Simulation summary

* diffusion of Br along the fcc Rh Σ5 (310)[001] symmetric tilt GB: r2SCAN (remark: this method missed its lab check) migration energy of the substitutional bromine–rhodium vacancy complex along [001] 1.62 eV, migration energy of the substitutional bromine–rhodium vacancy complex along [1$\bar{3}$0] 1.61 eV, activation energy for migration of the Br interstitial or interstitialcy along [001] 0.92 eV, activation energy for migration of the Br interstitial or interstitialcy along [1$\bar{3}$0] 0.93 eV